Task: estimate the r2SCAN + Landauer transport result for the Σ9 (114)[1-10] symmetric tilt grain boundary in L12 Al3Sc (remark: this method missed its lab check on pure metals' clean boundaries; may not be converged).
Answer: area-normalized resistance 1.67 fΩ m², R̄ 49.1 % and conductance per area from the Landauer formula 0.2938 ×10¹⁵ S/m²

Q: What does optB88-vdW//r2SCAN+rVV10 give for acetic acid adsorbed on Si(100) (2×1) reconstructed surface with every dimer atom capped by one H (1.18 nm² cell) (remark: not checked against measurements)?
A: The molecular adsorption energy (negative if bound) is -0.42 eV.

Q: What does r2SCAN + Landauer transport give for the bcc W(110) / Ir2Si-terminated MnP-type IrSi(101) junction (listed from the bottom up, matched at 15:4 surface cells, strained by up to 2.4%, close-packed rows parallel) (remark: this method missed its lab check on sharp joins of pure metals; an idealized interface; may not be converged; a lower structure may exist)?
A: The area-normalized resistance is 4.97 fΩ m², the R̄ (incident from bottom W) is 83.6 %, the mean electron reflection probability for incidence from the upper IrSi is 45.2 % and the conductance per area from the Landauer formula is 0.1296 ×10¹⁵ S/m².

Task: estimate the DFT-LDA result for Pca2_1 ZrO2:(Gd,Ti) with 12.5% Gd and 6.25% Ti on the cation sublattice and 3.12% charge-compensating V_O on the O sublattice (stress-free, one quasi-random Zr26Gd4Ti2O62 cell, lowest unconstrained path found for polarization reversal in 32 formula units) (remark: not checked against measurements; the polar phase is strongly distorted).
Answer: energy barrier for polarization reversal 75.6 meV per formula unit

Q: What does ωB97M-V//ωB97X-D3(BJ) give for gaseous SiCl3?
A: The 2S + 1 of the lowest-energy spin state is 2.

Task: estimate the ωB97X-D3(BJ) result for gaseous PhEt (name: ethylbenzene).
Answer: zero-point energy 4.310 eV

Q: What does LAK on r2SCAN geometries give for an O atom (of a hydroxyl; neighbours In at 2.15 Å (which has 6 O), In at 2.16 Å (5 O), In at 2.64 Å (6 O); H at 0.970 Å; 0.97 Å from the defect) at interstitial H (charge +1; as a hydroxyl; nearest metals In at 2.5 Å, In at 2.6 Å, In at 2.9 Å, In at 3.2 Å and Zn at 3.2 Å) in amorphous indium zinc oxide with an atomic In:Zn ratio of 1:1 (remark: such values missed their lab check; a learned potential made the glass; includes a lasting rearrangement of the glass)?
A: The nuclear quadrupole coupling constant C_Q of ¹⁷O is -6.63 MHz and the asymmetry parameter η of the electric field gradient tensor is 0.50.

Task: estimate the harmonic transition-state theory on rev-vdW-DF2 result for the reaction SiIOH* → OH* + SiI* on Si-terminated tetragonal MoSi2(112) (remark: this method missed its lab check on barriers; no saddle, as the path falls straight to the products; further bonds break past the saddle).
Answer: log10 k_f(200 °C) in s⁻¹ 11.9, log10 k_f(300 °C) in s⁻¹ 12.1 and log10 k_f(400 °C) in s⁻¹ 12.1

Task: estimate the transition-state theory on rev-vdW-DF2//r2SCAN+rVV10 result for the reaction RuO4 → RuO3* + O* at a full inhibitor layer of hexanethiol (bound by HexSH → C6H13S* + ½ H2; 5.7 per nm²) on clean (0001) facet of Ru (1.57 nm² cell, gas at 10 Pa) (remark: not checked against measurements; each molecule is taken to wait as the bound ion; from a constrained structure, not a true saddle; other bonds change too; the adsorbed precursor is ionized, so this holds only at about one per cell; the inhibitors move aside, over an unknown barrier; the top may be a constrained point on the way into the layer; with estimated vibrations).
Answer: log10 of the net turnover frequency in s⁻¹ at 150 °C, neglecting competing reactions -5.0, log10 of the net turnover frequency in s⁻¹ at 250 °C, neglecting competing reactions -3.9 and log10 of the net turnover frequency in s⁻¹ at 350 °C, neglecting competing reactions -3.2

Q: What does HSE06 ΔSCF on r2SCAN+rVV10 geometries give for an F atom (in a molecule with no bond to the surface; bonded to C; one of 3 alike) of intact adsorbed CHF3 on bare amorphous InGaZnO4 substrate (coverage 0.86 per nm²) (remark: not checked against measurements; one small patch, and a learned potential made the glass)?
A: The ΔBE(F 1s) vs. F bonded to C in CHF3(g) is -0.29 eV.

Task: estimate the rev-vdW-DF2 result for an ordered monolayer of the sulfonic acid C12H26O3S (R-SO3H → RSO3* + ½ H2, R = dodecyl) on adsorbate-free TiN(100) (3.74 molecules per nm², 1 per cell) (remark: not checked against measurements).
Answer: per-molecule reaction energy ΔE_r (from the uncoated surface and gaseous reactant, ΔE_r < 0 favorable) -3.46 eV, energy change per unit area on reaction of the gas with the uncoated surface (negative if energy is released) -12.9 eV/nm² and bare-substrate work function 3.20 eV

Q: What does transition-state theory on optB88-vdW//r2SCAN+rVV10 give for MoCl5 adsorbed on a full inhibitor layer of aniline (bound by aniline → C6H6N* + H*; 4.5 per nm²), less one molecule per cell, on bare C54-TiSi2(001) (1.57 nm² cell) (remark: not checked against measurements; the slab has a lower form; with estimated vibrations)?
A: The Arrhenius activation energy for molecular desorption (400 °C) is 2.14 eV, the log10[k_des,mol (s⁻¹)] at 250 °C is -1.3, the log10[k_des,mol (s⁻¹)] at 400 °C is 3.3 and the log10[k_des,mol (s⁻¹)] at 550 °C is 6.2.